Computed values

KSn2I5 (Fmmm), Al substituting for Sn, 1 in 8
functional: PBEsol
substitution energy E_sub: 0.96 eV

Mg-Zn-Ga-Al compound MgZnGaAl2 (I4mm), substitutional In on the Mg site, substitution level 1/5
functional: mBEEF
remark: doubtful: it includes the strain energy of another functional's geometry
substitution energy E_sub: 0.56 eV

Zr4Ru7Si6 (Im-3m), Ti substituting for Zr, 1 in 8
functional: r²SCAN
substitution energy E_sub: 0.64 eV

ScI3, Lu substituting for Sc in a sheet, 1 in 8
functional: r²SCAN
substitution energy E_sub: -0.42 eV

Sr-Mg-In compound Sr3MgIn (C2/c), substitutional Sn on the In site, substitution level 1/6
functional: PBEsol
substitution energy E_sub: -0.66 eV

Cs4Cu2SbBi (Amm2), Hg substituting for Cu, 1 in 8
functional: LDA
remark: doubtful: it includes the strain energy of another functional's geometry
substitution energy E_sub: -0.22 eV

Ti-Ir-Ga compound TiIr2Ga (P4/mmm), substitutional Hf on the Ti site, substitution level 1/8
functional: SevenNet-0 (machine-learned potential)
substitution energy E_sub: -0.07 eV

Cu3PS4 (I-42m), substitutional As on the P site, substitution level 1/4
functional: LDA
remark: doubtful: it includes the strain energy of another functional's geometry
substitution energy E_sub: 0.80 eV